Computed values

When a surface Zr atom (bonded to 2 H and 6 O; 1.7 Å below the adsorbate-free surface's top heavy atom) beside intact adsorbed SiH3(NiPr2) on hydroxylated monoclinic ZrO2(-111), with 4.5 bridging OH per nm² (coverage 0.75 per nm²) is calculated with HSE06 ΔSCF on r²SCAN+rVV10 geometries (remark: its lab check passed, but had no case like this; a bond of the surface opens; less sure for a transition metal in a compound), the EB(Zr 3d5/2) − EB(substrate Zr 3d5/2) is -0.51 eV.